According to DFT (LDA), tetragonal U₄Ir₄GaSn (space group P4/m, tetragonal) (remark: doubtful: it includes the strain energy of another functional's geometry) has a formation enthalpy of -0.37 eV per atom.

According to rev-vdW-DF2, trigonal Y₃PSe₂ (space group P-3m1, trigonal) (remark: doubtful: it includes the strain energy of another functional's geometry) has a formation enthalpy of -1.87 eV per atom.

According to DFT-HSE06, orthorhombic Rb₂SSe₂ (space group Cmc2₁, orthorhombic) has a formation enthalpy of -0.85 eV per atom.

According to DFT-PBEsol, Y2VAsO8 (space group I-4) has a formation enthalpy of -2.79 eV per atom.

At the HSE06+D3(BJ) level, monoclinic Sb₂AsS₂ (space group C2/m, monoclinic) (remark: doubtful: it includes the strain energy of another functional's geometry) shows a formation enthalpy of -0.25 eV per atom.

According to DFT-PBEsol, monoclinic Cs₂CdSbH (space group P2₁/m, monoclinic) has a formation enthalpy of -0.33 eV per atom.

According to DFT-HSE06, orthorhombic LaGe (space group Cmcm, orthorhombic) (remark: doubtful: it includes the strain energy of another functional's geometry) has a formation enthalpy of -0.96 eV per atom.

At the DFT-HSE06 level, monoclinic Cd₃S₂O (space group Cc, monoclinic) shows a formation enthalpy of -0.81 eV per atom.